| formula | case | theory | result |
|---|---|---|---|
| reactant complex of the gas-phase abstraction Cu(P(CH3)3)(acac) + NH2 → Cu(P(CH2)(CH3)2)(acac) + NH3 | doublet; acac: acetylacetonate | ωB97X-D3(BJ) | d(C–H) for the bond broken by the reaction 1.10 Å; Mayer bond index of the C-H bond that the reaction cleaves 0.94; r(N–H) for the bond made in the reaction 2.89 Å; Mayer bond order of the N–H bond formed in the reaction 0.00 |
| product complex for the gas-phase abstraction reaction Ga(CH3)3 + NH2 → Ga(CH2)(CH3)2 + NH3 | doublet state | ωB97X-D3(BJ) | d(C–H) for the bond broken by the reaction 3.31 Å; Mayer bond index of the C-H bond that the reaction cleaves 0.00; r(N–H) for the bond made in the reaction 1.01 Å; Mayer bond order of the N–H bond formed in the reaction 0.97 |
| transition state of the gas-phase abstraction Cu(P(CH3)3)(acac) + Cl → Cu(CH3C(O)CHC(CH2)O)(P(CH3)3) + HCl | doublet path; acac: acetylacetonate | ωB97X-D3(BJ) | C-H distance (breaking bond) 1.31 Å; Mayer bond order for the C-H bond being cleaved 0.51; r(Cl–H) for the bond being formed 1.53 Å; Mayer bond order (MBO) of the Cl–H bond being formed 0.52 |
| transition state of the gas-phase abstraction Rh(EtCp)(chd) + OH → Rh(cyclo[CH2CHCHCHCHCH])(EtCp) + H2O | doublet path; chd: 1,3-cyclohexadiene | ωB97X-D3(BJ) | C-H distance (breaking bond) 1.37 Å; Mayer bond order for the C-H bond being cleaved 0.51; r(O–H) for the bond being formed 1.23 Å; Mayer bond order (MBO) of the O–H bond being formed 0.45 |
| reactant complex of the gas-phase abstraction Rh(EtCp)(CO)2 + OH → Rh(cyclo[C(CH2CH2)CHCHCHCH])(CO)2 + H2O | doublet state | ωB97X-D3(BJ) | d(C–H) for the bond broken by the reaction 1.10 Å; Mayer bond index of the C-H bond that the reaction cleaves 0.97; r(O–H) for the bond made in the reaction 2.50 Å; Mayer bond order of the O–H bond formed in the reaction 0.00 |
| transition state of the gas-phase abstraction Ru(dmbd)(CO)3 + Br → Ru(CH3C(CH2)C(CH2)CH2)(CO)3 + HBr | doublet path; dmbd: 2,3-dimethylbutadiene | ωB97X-D3(BJ) | C-H distance (breaking bond) 1.49 Å; Mayer bond order for the C-H bond being cleaved 0.37; r(Br–H) for the bond being formed 1.58 Å; Mayer bond order (MBO) of the Br–H bond being formed 0.66 |
| abstraction Si(OCH3)4(g) + NH2(g) → Si(OCH2)(OCH3)3(g) + NH3(g) | - | ωB97X-D3(BJ) | r(C–H) of the reacting bond in the first reactant 1.10 Å; Mayer bond order of the reacting C-H bond in the first reactant 0.97; partial charge on the reacting carbon atom of the first reactant (Hirshfeld) -0.02 e |
| the reactant complex of the gas-phase abstraction Co(acac)2 + O → Co(CH3C(O)CHC(CH2)O)(acac) + OH | sextet; acac: acetylacetonate | ωB97X-D3(BJ) | d(C–H) for the bond broken by the reaction 1.10 Å; Mayer bond index of the C-H bond that the reaction cleaves 0.95; r(O–H) for the bond made in the reaction 4.54 Å; Mayer bond order of the O–H bond formed in the reaction 0.00 |